Simulation summary

cubic HfSr<sub>2</sub>SiO<sub>6</sub> [Fm-3m] / PBEsol / lowest optical phonon frequency at Γ (imaginary shown as negative): 69.42 1/cm / orientationally averaged electronic relative permittivity ε<sub>r</sub>,∞: 4.284 / direction-averaged n(0): 2.070 / double refraction (n<sub>e</sub> − n<sub>o</sub>): 0.000